Computed values

1. m-Hf0.5Zr0.5O2 (111) slab in vacuum (P21/c, 5 cation layers), alternating Hf and Zr planes, 4 HF adsorbed per 49 Å² cell on each surface: r2SCAN+rVV10 (remark: not checked against measurements; sensitive to the arrangement of H) change in ionization potential relative to the bare film (from the bulk VBM, averaged over both surfaces) 0.58 eV
2. a free-standing (011) film of 8 cation layers cut from polar orthorhombic (Pca21) ZrO2, polar axis c, 1×2 cell, with 3 × (F⁻ added on the positive face and O replaced by F on the negative face) per 76 Å² cell: r2SCAN+rVV10 (remark: not checked against measurements; the bare film is only metastable; it may have no barrier to the lower form; only metastable) change in ionization potential relative to the bare film (from the bulk VBM, averaged over both surfaces) 1.06 eV